Relaxed structures from a DFT study of MoCl5 adsorbed on Si-terminated Mo3Si(110) precovered with 8.9 Si per nm²

They can include metastable forms and reference structures, such as a clean host or a free molecule. Learned potentials proposed many of the starting structures, and made any amorphous part.

A slab (Cl5Mo49Si36, net moment 1 μB), relaxed in rev-vdW-DF2 with the first 32 atoms held:
90
Lattice="11.9807 0 0 -3.9936 11.2955 0 0 0 25" pbc="T T F"
Si 5.99 0 6
Si 9.984 1.412 6
Si 1.997 2.824 6
Si 5.99 4.236 6
Si -1.997 5.648 6
Si 1.997 7.06 6
Si 5.99 8.472 6
Si -1.997 9.884 6
Mo 0.499 0.706 6.865
Mo 3.494 0.706 6.865
Mo -0.499 3.53 6.865
Mo 8.486 3.53 6.865
Mo 4.493 6.354 6.865
Mo 7.488 6.354 6.865
Mo 0.499 9.178 6.865
Mo 3.494 9.178 6.865
Mo 7.987 0.706 7.729
Mo 5.99 2.118 7.729
Mo 3.994 3.53 7.729
Mo 1.997 4.942 7.729
Mo 0 6.354 7.729
Mo -1.997 7.766 7.729
Mo 7.987 9.178 7.729
Mo 5.99 10.589 7.729
Mo 1.498 2.118 8.594
Mo 10.483 2.118 8.594
Mo 6.489 4.942 8.594
Mo 9.485 4.942 8.594
Mo 2.496 7.766 8.594
Mo 5.491 7.766 8.594
Mo -1.498 10.589 8.594
Mo 1.498 10.589 8.594
Si 0.002 0.003 9.437
Si 4.003 1.401 9.443
Si -0.009 4.245 9.443
Si 3.99 5.649 9.435
Si 7.978 7.062 9.442
Si -0.005 8.479 9.435
Si 8.004 2.821 9.457
Si 3.994 9.882 9.456
Mo 9.461 0.656 10.339
Mo 6.556 0.751 10.319
Mo 5.493 3.454 10.298
Mo 2.52 3.582 10.284
Mo 1.456 6.31 10.313
Mo -1.485 6.401 10.322
Mo -2.561 9.154 10.323
Mo 6.522 9.241 10.306
Mo 2.007 0.725 11.126
Mo 0.022 2.12 11.097
Mo 9.988 3.543 11.143
Mo 7.981 4.935 11.144
Mo 5.966 6.314 11.117
Mo 3.985 7.75 11.14
Mo -0.009 10.597 11.146
Mo 1.998 9.169 11.16
Mo 4.454 2.05 12.075
Mo 0.349 4.888 12.121
Mo 3.502 5.012 12.066
Mo 8.428 7.622 12.116
Mo -0.422 7.9 12.076
Mo 7.65 2.17 12.249
Mo 4.434 10.453 12.198
Mo 7.556 10.713 12.219
Si 6.036 0.113 12.715
Si 10.071 1.448 12.734
Si 2.071 2.935 12.731
Si 5.876 4.119 12.743
Si 6.074 8.504 12.679
Si -1.994 5.691 12.808
Si 1.909 6.931 12.778
Si -2.073 9.782 12.78
Si 7.077 6.152 13.649
Si 3.336 0.436 13.663
Si -0.315 3.054 13.68
Si 4.645 6.603 13.656
Si 3.251 8.786 13.684
Si 0.722 9.551 13.661
Si 0.906 0.885 13.758
Si 8.37 4.036 13.751
Si 8.116 0.788 14.284
Si -0.046 6.378 14.299
Si -2.085 7.769 14.285
Si 6.131 10.61 14.254
Cl 6.002 9.282 16.006
Cl 6.957 0.364 16.099
Mo 9.633 0.668 16.307
Cl -0.011 0.82 16.423
Cl 9.387 2.964 16.406
Cl 5.185 11.287 18.457

A slab (Cl5Mo49Si36, net moment 1.6 μB), relaxed in rev-vdW-DF2 with the first 32 atoms held:
90
Lattice="11.9807 0 0 -3.9936 11.2955 0 0 0 25" pbc="T T F"
Si 5.99 0 6
Si 9.984 1.412 6
Si 1.997 2.824 6
Si 5.99 4.236 6
Si -1.997 5.648 6
Si 1.997 7.06 6
Si 5.99 8.472 6
Si -1.997 9.884 6
Mo 0.499 0.706 6.865
Mo 3.494 0.706 6.865
Mo -0.499 3.53 6.865
Mo 8.486 3.53 6.865
Mo 4.493 6.354 6.865
Mo 7.488 6.354 6.865
Mo 0.499 9.178 6.865
Mo 3.494 9.178 6.865
Mo 7.987 0.706 7.729
Mo 5.99 2.118 7.729
Mo 3.994 3.53 7.729
Mo 1.997 4.942 7.729
Mo 0 6.354 7.729
Mo -1.997 7.766 7.729
Mo 7.987 9.178 7.729
Mo 5.99 10.589 7.729
Mo 1.498 2.118 8.594
Mo 10.483 2.118 8.594
Mo 6.489 4.942 8.594
Mo 9.485 4.942 8.594
Mo 2.496 7.766 8.594
Mo 5.491 7.766 8.594
Mo -1.498 10.589 8.594
Mo 1.498 10.589 8.594
Si 0.002 0.003 9.44
Si 4.01 1.417 9.423
Si 3.987 5.649 9.444
Si -0.002 8.471 9.439
Si 4.004 9.886 9.436
Si 7.993 2.824 9.456
Si -0.006 4.243 9.451
Si 7.975 7.055 9.456
Mo 9.467 0.673 10.338
Mo 6.544 0.765 10.316
Mo 5.479 3.459 10.308
Mo 2.508 3.594 10.292
Mo 1.423 6.305 10.334
Mo -1.487 6.39 10.328
Mo -2.549 9.119 10.297
Mo 6.55 9.226 10.335
Mo 2.005 0.754 11.079
Mo 0.008 2.159 11.142
Mo 9.978 3.524 11.138
Mo 5.981 6.336 11.148
Mo 3.999 7.749 11.132
Mo 2.009 9.198 11.135
Mo -0.016 10.615 11.093
Mo 7.965 4.926 11.164
Mo 4.397 1.99 12.098
Mo 3.535 4.995 12.06
Mo -0.457 7.919 12.097
Mo 4.413 10.437 12.101
Mo 7.572 10.768 12.154
Mo 7.658 2.132 12.28
Mo 0.346 4.939 12.332
Mo 8.46 7.662 12.26
Si -2.042 9.879 12.642
Si 6.015 0.122 12.687
Si 2.085 2.95 12.737
Si 9.935 5.628 12.748
Si 1.956 6.972 12.714
Si 10.052 1.416 12.792
Si 5.871 4.053 12.754
Si 6.111 8.608 12.794
Si 0.822 9.456 13.523
Si 3.431 8.695 13.624
Si 1.167 0.808 13.696
Si 7.053 6.14 13.664
Si 4.673 6.561 13.654
Si -0.264 2.939 13.782
Si 8.324 4.029 13.758
Si 3.599 0.534 14.071
Si 8.086 0.527 14.227
Si -0.103 6.48 14.321
Si -2.039 7.749 14.258
Si 6.163 10.652 14.306
Cl -1.749 9.317 15.935
Mo 0.611 10.151 15.858
Cl 1.08 7.557 15.998
Cl 2.966 11.08 16.061
Cl 3.921 1.201 16.256
Cl 0.699 9.934 18.203

A slab (Cl5Mo49Si36), relaxed in rev-vdW-DF2 with the first 32 atoms held:
90
Lattice="11.9807 0 0 -3.9936 11.2955 0 0 0 25" pbc="T T F"
Si 5.99 0 6
Si 9.984 1.412 6
Si 1.997 2.824 6
Si 5.99 4.236 6
Si -1.997 5.648 6
Si 1.997 7.06 6
Si 5.99 8.472 6
Si -1.997 9.884 6
Mo 0.499 0.706 6.865
Mo 3.494 0.706 6.865
Mo -0.499 3.53 6.865
Mo 8.486 3.53 6.865
Mo 4.493 6.354 6.865
Mo 7.488 6.354 6.865
Mo 0.499 9.178 6.865
Mo 3.494 9.178 6.865
Mo 7.987 0.706 7.729
Mo 5.99 2.118 7.729
Mo 3.994 3.53 7.729
Mo 1.997 4.942 7.729
Mo 0 6.354 7.729
Mo -1.997 7.766 7.729
Mo 7.987 9.178 7.729
Mo 5.99 10.589 7.729
Mo 1.498 2.118 8.594
Mo 10.483 2.118 8.594
Mo 6.489 4.942 8.594
Mo 9.485 4.942 8.594
Mo 2.496 7.766 8.594
Mo 5.491 7.766 8.594
Mo -1.498 10.589 8.594
Mo 1.498 10.589 8.594
Si 0.001 0.004 9.436
Si 3.996 1.417 9.448
Si 7.968 2.831 9.432
Si 0.018 4.226 9.439
Si 7.974 7.061 9.439
Si 0.012 8.478 9.426
Si 3.99 9.877 9.442
Si 3.993 5.636 9.459
Mo 9.461 0.664 10.312
Mo 6.498 0.769 10.31
Mo 5.417 3.463 10.348
Mo 1.497 6.286 10.312
Mo -1.462 6.409 10.278
Mo -2.542 9.157 10.303
Mo 6.532 9.226 10.319
Mo 2.564 3.563 10.364
Mo 2.02 0.731 11.089
Mo -0.015 2.114 11.116
Mo 9.961 3.532 11.094
Mo 7.981 4.961 11.134
Mo 5.963 6.337 11.139
Mo -0.008 10.599 11.119
Mo 3.998 7.751 11.165
Mo 1.998 9.179 11.168
Mo 7.608 2.205 12.086
Mo 0.338 4.834 12.072
Mo 8.424 7.668 12.099
Mo -0.408 7.866 12.058
Mo 4.471 10.456 12.083
Mo 7.57 10.77 12.149
Mo 3.505 5.01 12.328
Mo 4.491 2.007 12.401
Si 6.147 0.075 12.744
Si 1.916 2.846 12.746
Si 5.95 4.144 12.725
Si -1.979 5.76 12.706
Si -2.052 9.725 12.737
Si 9.969 1.371 12.773
Si 1.888 6.921 12.774
Si 6.137 8.597 12.773
Si 3.503 0.066 13.647
Si -0.865 3.367 13.656
Si 8.662 3.87 13.667
Si 7.268 6.035 13.671
Si 4.846 6.709 13.657
Si 3.335 8.798 13.668
Si 0.875 9.378 13.663
Si 1.028 0.325 13.967
Si 8.062 0.799 14.294
Si -0.025 6.266 14.29
Si -2.038 7.688 14.301
Si 6.019 10.569 14.334
Cl 3.088 4.497 14.808
Cl 5.013 2.08 14.94
Mo 2.583 2.024 15.015
Cl 0.11 2.629 15.567
Cl -2.479 11.085 16.102
Cl 2.807 2.617 17.283

A slab (Cl5Mo49Si36, net moment 1.1 μB), relaxed in rev-vdW-DF2 with the first 32 atoms held:
90
Lattice="11.9807 0 0 -3.9936 11.2955 0 0 0 25" pbc="T T F"
Si 5.99 0 6
Si 9.984 1.412 6
Si 1.997 2.824 6
Si 5.99 4.236 6
Si -1.997 5.648 6
Si 1.997 7.06 6
Si 5.99 8.472 6
Si -1.997 9.884 6
Mo 0.499 0.706 6.865
Mo 3.494 0.706 6.865
Mo -0.499 3.53 6.865
Mo 8.486 3.53 6.865
Mo 4.493 6.354 6.865
Mo 7.488 6.354 6.865
Mo 0.499 9.178 6.865
Mo 3.494 9.178 6.865
Mo 7.987 0.706 7.729
Mo 5.99 2.118 7.729
Mo 3.994 3.53 7.729
Mo 1.997 4.942 7.729
Mo 0 6.354 7.729
Mo -1.997 7.766 7.729
Mo 7.987 9.178 7.729
Mo 5.99 10.589 7.729
Mo 1.498 2.118 8.594
Mo 10.483 2.118 8.594
Mo 6.489 4.942 8.594
Mo 9.485 4.942 8.594
Mo 2.496 7.766 8.594
Mo 5.491 7.766 8.594
Mo -1.498 10.589 8.594
Mo 1.498 10.589 8.594
Si 3.994 1.408 9.438
Si 7.988 2.808 9.446
Si 3.973 5.641 9.416
Si 7.986 7.066 9.434
Si 3.988 9.868 9.446
Si -0.005 4.247 9.459
Si 0 8.467 9.461
Si -3.981 11.292 9.458
Mo 6.541 0.731 10.341
Mo 9.489 0.666 10.317
Mo 5.469 3.472 10.268
Mo 2.493 3.583 10.295
Mo -1.471 6.402 10.34
Mo -2.55 9.128 10.337
Mo 6.527 9.236 10.315
Mo 1.458 6.322 10.356
Mo 1.994 0.718 11.146
Mo 9.993 3.528 11.137
Mo 7.987 4.926 11.12
Mo 5.984 6.301 11.06
Mo 3.992 7.714 11.102
Mo -0.017 10.606 11.106
Mo 0.006 2.111 11.165
Mo 1.977 9.169 11.192
Mo 4.459 2.047 12.041
Mo 3.578 5.018 12.049
Mo 7.639 2.2 12.139
Mo 4.392 10.491 12.082
Mo 0.352 4.91 12.22
Mo 8.42 7.589 12.157
Mo -0.382 7.934 12.178
Mo 7.463 10.666 12.313
Si 6.02 8.45 12.646
Si 5.9 4.103 12.702
Si 6.042 0.14 12.818
Si 9.98 1.419 12.786
Si 2.113 2.988 12.752
Si 9.915 5.629 12.769
Si -2.13 9.75 12.778
Si 2.021 6.926 12.88
Si 3.515 8.722 13.473
Si 3.312 0.51 13.64
Si 0.916 0.919 13.674
Si -0.369 3.043 13.733
Si 6.9 6.214 13.664
Si 0.492 9.71 13.663
Si 8.25 4.081 13.75
Si 4.516 6.316 14.004
Si -0.184 6.368 14.183
Si 7.99 0.833 14.301
Si 5.81 10.591 14.257
Si -2.21 7.603 14.356
Mo 3.058 7.649 15.645
Cl 1.445 9.539 15.767
Cl 5.231 9.055 15.951
Cl 4.254 5.507 16.123
Cl 0.948 6.33 16.062
Cl 3.043 7.877 18

A slab (Cl5Mo49Si36), relaxed in rev-vdW-DF2 with the first 32 atoms held:
90
Lattice="11.9807 0 0 -3.9936 11.2955 0 0 0 25" pbc="T T F"
Si 5.99 0 6
Si 9.984 1.412 6
Si 1.997 2.824 6
Si 5.99 4.236 6
Si -1.997 5.648 6
Si 1.997 7.06 6
Si 5.99 8.472 6
Si -1.997 9.884 6
Mo 0.499 0.706 6.865
Mo 3.494 0.706 6.865
Mo -0.499 3.53 6.865
Mo 8.486 3.53 6.865
Mo 4.493 6.354 6.865
Mo 7.488 6.354 6.865
Mo 0.499 9.178 6.865
Mo 3.494 9.178 6.865
Mo 7.987 0.706 7.729
Mo 5.99 2.118 7.729
Mo 3.994 3.53 7.729
Mo 1.997 4.942 7.729
Mo 0 6.354 7.729
Mo -1.997 7.766 7.729
Mo 7.987 9.178 7.729
Mo 5.99 10.589 7.729
Mo 1.498 2.118 8.594
Mo 10.483 2.118 8.594
Mo 6.489 4.942 8.594
Mo 9.485 4.942 8.594
Mo 2.496 7.766 8.594
Mo 5.491 7.766 8.594
Mo -1.498 10.589 8.594
Mo 1.498 10.589 8.594
Si 0.008 -0.001 9.442
Si 0.021 4.226 9.439
Si 3.977 5.639 9.437
Si 7.984 7.049 9.442
Si 0.005 8.473 9.435
Si 3.981 9.872 9.422
Si 3.99 1.423 9.461
Si 7.971 2.842 9.45
Mo 9.447 0.65 10.279
Mo 6.496 0.774 10.308
Mo 1.481 6.292 10.306
Mo -1.476 6.39 10.315
Mo -2.533 9.138 10.302
Mo 6.528 9.193 10.306
Mo 5.421 3.495 10.355
Mo 2.582 3.61 10.371
Mo 2.019 0.722 11.143
Mo 0.008 2.102 11.135
Mo 9.998 3.524 11.105
Mo 5.935 6.324 11.065
Mo 3.992 7.731 11.115
Mo 7.993 4.942 11.168
Mo 1.998 9.171 11.164
Mo -0.007 10.597 11.151
Mo 4.422 10.46 12.044
Mo 7.653 2.198 12.094
Mo 0.377 4.862 12.091
Mo 8.437 7.619 12.102
Mo -0.466 7.899 12.066
Mo 7.545 10.669 12.096
Mo 4.469 2.013 12.313
Mo 3.526 5.112 12.45
Si 6.103 0.107 12.749
Si 9.97 1.286 12.711
Si 2.053 2.943 12.731
Si 6.007 4.131 12.743
Si 1.848 6.998 12.737
Si -1.974 5.692 12.793
Si 6.07 8.568 12.768
Si -2.135 9.758 12.776
Si 6.952 6.276 13.492
Si 3.124 0.336 13.667
Si 0.709 1.033 13.656
Si -0.67 3.184 13.664
Si 8.841 3.701 13.689
Si 3.102 8.997 13.658
Si 0.658 9.544 13.662
Si 4.623 7.16 14.051
Si 8.022 0.744 14.29
Si -0.053 6.309 14.287
Si -2.059 7.747 14.31
Si 6.05 10.644 14.297
Cl 4.91 2.481 14.791
Cl 2.969 4.932 14.931
Mo 5.379 4.953 15.048
Cl 7.876 4.513 15.635
Cl 5.351 7.243 16.227
Cl 5.178 4.214 17.283
